{"compound": "Zr32N31", "space_group": "Pm-3m", "system": "no spin", "method": "DFT-r2SCAN", "energy of formation [eV/atom]": -1.91}